Calculated properties

When ZnO (P63mc) with Mg on 6.25% of the Zn sites (2.6×10²¹ cm⁻³) (periodic array of neutral dopants, at the undoped r2SCAN lattice, no spin-orbit coupling) is calculated with TASK on r²SCAN geometries (remark: not checked against measurements), the number of free carriers per dopant atom in the host bands is 0.00.
We ran r2SCAN on β-Ga2O3:S (C2/m) with [S] = 1.6×10²¹ cm⁻³ (2.78% of the O sites) (periodic array of neutral dopants, site beside 3 Ga (1 of them tetrahedral), at the undoped r2SCAN lattice, no spin-orbit coupling) (remark: not checked against measurements) and found that its number of free carriers per dopant atom in the host bands is 0.00.
We ran TASK on r²SCAN geometries on InGaZnO4 (R3m) with Y on 25% of the Ga sites (3.1×10²¹ cm⁻³) (crystal with Ga and Zn in separate layers, periodic array of neutral dopants, at the undoped r2SCAN lattice, no spin-orbit coupling) (remark: not checked against measurements) and found that its number of free carriers per dopant atom in the host bands is 0.00.
When Sn-doped 3C-SiC (F-43m) with 3.12% of the Si sites substituted (1.5×10²¹ cm⁻³) (neutral dopants arranged periodically, fixed undoped r2SCAN cell, without spin-orbit interaction) is calculated with TASK on r²SCAN geometries (remark: not checked against measurements), the number of free carriers per dopant atom in the host bands is 0.00.
We ran LAK on r²SCAN geometries on 3C-SiC (F-43m) with Ga on 3.12% of the C sites (1.5×10²¹ cm⁻³) (periodic array of neutral dopants, at the undoped r2SCAN lattice, no spin-orbit coupling) (remark: not checked against measurements; one dopant per cell can't show mixed charge states) and found that its number of free carriers per dopant atom in the host bands is 0.00.
When molybdenum-doped SnO2 (space group P42/mnm) with 4.17% of the tin substituted (1.1×10²¹ dopant atoms/cm³) (neutral dopants arranged periodically, fixed undoped r2SCAN cell, without spin-orbit interaction) is calculated with TASK on r²SCAN geometries (remark: not checked against measurements; one dopant per cell can't show mixed charge states), the number of free carriers per dopant atom in the host bands is 0.00.
When C-substituted SiGe (F-43m, 3.7% C occupancy on the Si site, 8.7×10²⁰ cm⁻³) (ordered alloy phase, periodic dopants in the neutral charge state, undoped r2SCAN lattice vectors, spin-orbit effects omitted) is calculated with TASK on r²SCAN geometries (remark: not checked against measurements), the number of free carriers per dopant atom in the host bands is 0.00.
When β-Ga2O3:Tl (C2/m) with [Tl] = 1.6×10²¹ cm⁻³ (4.17% of the Ga sites) (uncharged dopants in a regular array, each next to 6 oxygen atoms, r2SCAN lattice as before doping, mirror-only site symmetry, SOC ignored) is calculated with r2SCAN (remark: not checked against measurements), the number of free carriers per dopant atom in the host bands is 0.00.
We ran TASK on r²SCAN geometries on Tl-substituted InAs (F-43m, 3.12% Tl occupancy on the In site, 5.6×10²⁰ cm⁻³) (periodically arranged neutral impurities, cell dimensions from r2SCAN+rVV10 for the undoped crystal, no spin-orbit interaction) (remark: not checked against measurements) and found that its number of free carriers per dopant atom in the host bands is 0.00.
We ran TASK on r²SCAN geometries on bulk Si (Fd-3m) containing Ge_Si defects at a site fraction of 1.85% (9.2×10²⁰ cm⁻³) (neutral dopants arranged periodically, fixed undoped r2SCAN cell, without spin-orbit interaction) (remark: not checked against measurements) and found that its number of free carriers per dopant atom in the host bands is 0.00.
We ran TASK on r²SCAN geometries on Bi-doped InP (F-43m, 6.25% of P sites substituted, 1.2×10²¹ cm⁻³) (periodically arranged neutral impurities, cell dimensions from r2SCAN+rVV10 for the undoped crystal, no spin-orbit interaction) (remark: not checked against measurements) and found that its number of free carriers per dopant atom in the host bands is 0.00.
When Sn-substituted SiGe (F-43m, 0.926% Sn occupancy on the Ge site, 2.2×10²⁰ cm⁻³) (ordered alloy phase, periodic dopants in the neutral charge state, undoped r2SCAN lattice vectors, spin-orbit effects omitted) is calculated with LAK on r²SCAN geometries (remark: not checked against measurements), the number of free carriers per dopant atom in the host bands is 0.00.
We ran TASK on r²SCAN geometries on ZnO (P63mc) at a doping level of 1.2×10²¹ cm⁻³ (2.78% substitution of Zn by Sn) (neutral dopants arranged periodically, fixed undoped r2SCAN cell, without spin-orbit interaction) (remark: not checked against measurements; one dopant per cell can't show mixed charge states) and found that its number of free carriers per dopant atom in the host bands is 0.00.
When InGaZnO4 (R3m) with Tl on 25% of the Ga sites (3.1×10²¹ cm⁻³) (crystal with Ga and Zn in separate layers, periodic array of neutral dopants, at the undoped r2SCAN lattice, no spin-orbit coupling) is calculated with HSE06 on r²SCAN geometries (remark: not checked against measurements), the number of free carriers per dopant atom in the host bands is 0.00, the theoretical band gap E_g of the undoped host is 2.996 eV and the theoretical doped-supercell band gap (filled to empty bands, sampled k-points) is 2.629 eV.
When β-Ga2O3 (space group C2/m) doped with 9.5×10²⁰ cm⁻³ Mo substituting for 2.5% of the Ga (neutral dopants periodically arranged on sites with 6-fold oxygen coordination, undoped lattice constants from r2SCAN, SOC omitted) is calculated with TASK on r²SCAN geometries (remark: not checked against measurements; one dopant per cell can't show mixed charge states), the number of free carriers per dopant atom in the host bands is 0.00.
When bulk Ge (Fd-3m) containing N_Ge defects at a site fraction of 1.56% (6.8×10²⁰ cm⁻³) (periodically repeated neutral dopants, lattice constants fixed at the undoped r2SCAN values, no SOC, L-point conduction band edge) is calculated with r2SCAN (remark: not checked against measurements; one dopant per cell can't show mixed charge states), the number of free carriers per dopant atom in the host bands is 0.00.
When bulk Si (Fd-3m) containing N_Si defects at a site fraction of 1.85% (9.2×10²⁰ cm⁻³) (ordered doping, neutral 3m-symmetry centers, lattice parameters constrained to undoped r2SCAN values, excluding spin-orbit coupling) is calculated with LAK on r²SCAN geometries (remark: not checked against measurements; another form is close in energy, and other methods may prefer it; one dopant per cell can't show mixed charge states), the number of free carriers per dopant atom in the host bands is 0.00.
We ran TASK on r²SCAN geometries on bulk Si (Fd-3m) containing Sn_Si defects at a site fraction of 1.56% (7.7×10²⁰ cm⁻³) (neutral dopants arranged periodically, fixed undoped r2SCAN cell, without spin-orbit interaction) (remark: not checked against measurements) and found that its number of free carriers per dopant atom in the host bands is 0.00.
When bulk Ge (Fd-3m) containing Si_Ge defects at a site fraction of 1.56% (6.8×10²⁰ cm⁻³) (periodically repeated neutral dopants, lattice constants fixed at the undoped r2SCAN values, no SOC, L-point conduction band edge) is calculated with TASK on r²SCAN geometries (remark: not checked against measurements), the number of free carriers per dopant atom in the host bands is 0.00.
When heavily Al-doped In2O3 (Ia-3) with 1.56% substitution on the In sublattice (4.8×10²⁰ cm⁻³) (neutral dopants periodically arranged on sites of symmetry -3 with 6-fold oxygen coordination, undoped lattice constants from r2SCAN, SOC omitted) is calculated with TASK on r²SCAN geometries (remark: not checked against measurements; another form is close in energy, and other methods may prefer it), the number of free carriers per dopant atom in the host bands is 0.00.
We ran LAK on r²SCAN geometries on GaN (P63mc) with Si on 2.78% of the N sites (1.2×10²¹ cm⁻³) (periodic array of neutral dopants, at the undoped r2SCAN lattice, no spin-orbit coupling) (remark: not checked against measurements; one dopant per cell can't show mixed charge states) and found that its number of free carriers per dopant atom in the host bands is 0.00.
We ran r2SCAN on selenium-doped R3m InGaZnO4 with a dopant concentration of 3.1×10²¹ cm⁻³ (6.25% of the oxygen sites) (crystal with Ga and Zn in separate layers, periodic array of neutral dopants, site beside 1 Ga and 3 Zn, at the undoped r2SCAN lattice, site symmetry 3m, no spin-orbit coupling) (remark: not checked against measurements; another form is close in energy, and other methods may prefer it) and found that its number of free carriers per dopant atom in the host bands is 0.00.
When 4H-SiC (P63mc) with Ga on 1.56% of the C sites (7.6×10²⁰ cm⁻³) (periodic array of neutral dopants, site beside 4 Si (hexagonal), at the undoped r2SCAN lattice, site symmetry 3m, no spin-orbit coupling) is calculated with HSE06 on r²SCAN geometries (remark: not checked against measurements; another form is close in energy, and other methods may prefer it; one dopant per cell can't show mixed charge states), the number of free carriers per dopant atom in the host bands is 0.00.
We ran r2SCAN on Ga-doped 4H-SiC (P6₃mc, 1.0×10²¹ cm⁻³, 2.08% of C sites substituted) (periodic neutral impurity centers of 3m symmetry, hexagonal site with a first shell of 4 Si, pristine r2SCAN lattice vectors, non-SOC calculation) (remark: not checked against measurements; another form is close in energy, and other methods may prefer it; one dopant per cell can't show mixed charge states) and found that its number of free carriers per dopant atom in the host bands is 0.00.